[HSE06] ZrIr2As2 (I4/mmm) (remark: without LO-TO splitting): highest-frequency Γ mode without LO–TO splitting = 300 cm⁻¹
[HSE06] Hf4AuC2As (P-6m2): N(E) within ~0.2 eV of EF = 0.349 states/eV per atom